MoRe3 (space group Fm-3m) by r2SCAN -> B_0 354 GPa
Ba2Ni2Cu (space group R-3m) by r2SCAN+rVV10 -> formation enthalpy 0.00 eV atom⁻¹